Simulation summary

Q: What does PBEsol give for ordered ZnS₀.₅Se₀.₅ [P3m1, No. 156] (+1.5% biaxial strain in the (0001) plane)?
A: The hole effective mass mh* harmonically averaged over directions is 0.319 mₑ, the E_strained − E_unstrained is 3.534 meV per atom and the average in-plane stress (tensile positive) is 2.048 GPa.

Task: estimate the PBEsol+D3 result for Li6MgF8 [Fm-3m] (+1% biaxial strain in the (110) plane) (remark: doubtful).
Answer: hole effective mass mh* harmonically averaged over directions 3.211 mₑ

Q: What does r2SCAN give for AgAlO2 [P63/mmc] (+1% biaxial strain in the (0001) plane) (remark: doubtful)?
A: The hole effective mass mh* harmonically averaged over directions is 2.224 mₑ.

Q: What does LDA give for SnHfO₃ [R-3, No. 148] (+3% biaxial strain in the (0001) plane, other dimensions held)?
A: The hole effective mass mh* harmonically averaged over directions is 0.652 mₑ, the E_strained − E_unstrained is 20.73 meV per atom and the average in-plane stress (tensile positive) is 6.659 GPa.

Q: What does r2SCAN give for tungstia (WO₃) [P4/nmm, No. 129] (-3% biaxial strain in the (001) plane) (remark: doubtful)?
A: The hole effective mass mh* harmonically averaged over directions is 1.511 mₑ.

Q: What does r²SCAN+D3(BJ) give for ordered In₀.₅Ga₀.₅S [R3m, No. 160]?
A: The hole effective mass mh* harmonically averaged over directions is 0.351 mₑ.

Task: estimate the PBE result for In5Al3N8 [P3m1] (-0.8% biaxial strain in the (0001) plane).
Answer: hole effective mass mh* harmonically averaged over directions 0.260 mₑ, E_strained − E_unstrained 1.753 meV per atom and average in-plane stress (tensile positive) -2.288 GPa

Task: estimate the r2SCAN result for Ba2Bi2O5 [P21/c] (-2.4% biaxial strain in the (001) plane) (remark: doubtful).
Answer: hole effective mass mh* harmonically averaged over directions 1.395 mₑ and E_strained − E_unstrained 8.618 meV per atom

Q: What does PBEsol give for Y₂GeSiO₇ [C2/m, No. 12] (-3% uniaxial strain along [100], other dimensions held) (remark: doubtful)?
A: The hole effective mass mh* harmonically averaged over directions is 3.175 mₑ.

Q: What does PBE give for LiSrLaSn₃O₉ [P3m1, No. 156]?
A: The hole effective mass mh* harmonically averaged over directions is 1.408 mₑ.

Task: estimate the RPBE result for rubidium iodide (RbI) [Fm-3m, No. 225] (on the lattice of KI).
Answer: hole effective mass mh* harmonically averaged over directions 1.216 mₑ

Q: What does PBEsol give for beta-NaFeO2-type lithium gallium diselenide?
A: The hole effective mass mh* harmonically averaged over directions is 0.530 mₑ.

Task: estimate the LDA result for Tl₃AsSe₂S [Cm, No. 8] (+1.6% uniaxial strain along [001]) (remark: doubtful: the gap is so narrow that the bands may be inverted).
Answer: hole effective mass mh* harmonically averaged over directions 0.255 mₑ

Task: estimate the GFN1-xTB (tight binding) result for MoSSe [P63mc] (remark: doubtful: it relaxed to a cell whose proportions differ from the given one's by over 8%).
Answer: hole effective mass mh* harmonically averaged over directions 1.289 mₑ

Q: What does PBE+D3(BJ) give for PbZnI₄ [P3m1, No. 156] (-2.4% biaxial strain in the (0001) plane)?
A: The hole effective mass mh* harmonically averaged over directions is 0.820 mₑ, the E_strained − E_unstrained is 6.352 meV per atom and the average in-plane stress (tensile positive) is -1.207 GPa.

In the lab, unstrained CdS (P63mc) shows a hole mass of 0.8 m_e (density-of-states).
Q: What does GLLB-SC give for cubic cadmium monosulfide [F-43m, No. 216] (-0.75% biaxial strain in the (110) plane)?
A: The hole effective mass mh* harmonically averaged over directions is 0.381 mₑ.

Task: estimate the PBEsol result for Ga₄B₃P₇ [Cm, No. 8] (+3% uniaxial strain along [001]).
Answer: hole effective mass mh* harmonically averaged over directions 0.270 mₑ

Q: What does BLYP give for Y₂InGaO₆ [P-6m2, No. 187]?
A: The hole effective mass mh* harmonically averaged over directions is 1.206 mₑ.

Task: estimate the optB86b-vdW result for K₄PCl [P-6m2, No. 187] (remark: doubtful).
Answer: hole effective mass mh* harmonically averaged over directions 1.725 mₑ

Q: What does GLLB-SC give for high quartz (silicon(IV) oxide) (remark: doubtful)?
A: The hole effective mass mh* harmonically averaged over directions is 5.817 mₑ.

Task: estimate the PBE+D4 result for cubic perovskite lanthanum aluminium oxide (+2% uniaxial strain along [110], other dimensions held).
Answer: hole effective mass mh* harmonically averaged over directions 0.871 mₑ

Q: What does PBE give for Al₂Ge₂O₇ [C2/c, No. 15] (remark: doubtful)?
A: The hole effective mass mh* harmonically averaged over directions is 4.270 mₑ.

Task: estimate the PBEsol result for Au4PF [P-43m].
Answer: hole effective mass mh* harmonically averaged over directions 0.220 mₑ

Task: estimate the PBE result for α-Al2O3 [R-3c] (-3.6% biaxial strain in the (0001) plane).
Answer: hole effective mass mh* harmonically averaged over directions 1.169 mₑ, E_strained − E_unstrained 42.57 meV per atom and average in-plane stress (tensile positive) -22.43 GPa